Compound	Symmetry	Case	Functional	B0 [GPa]	lab value
HfTi5C2N2	C2	-	GFN1-xTB (tight binding)	193	-
hexagonal MoHfN2	#187	-	PBE	285	-
Hf3NbN4	Pm-3m	on the lattice of Ti3NbN4	PBE	494	-
α-quartz SiO2	P3121	-	CHGNet 0.3.0 (machine-learned potential)	45	bulk modulus = 38 GPa (trigonal, polycrystal, 293 K)
tsumoite (bismuth monotelluride)	-	-	PBE+D3(BJ)	41	-
tetragonal InLiPt2	#123	-	MACE-MPA-0 (machine-learned potential)	125	-
In3Al2NP4	R3m	-	GFN1-xTB (tight binding)	67	-
rock salt aluminium antimonide	#225	-	PBE	62	AlSb (zincblende, F-43m): bulk modulus = 58.2 GPa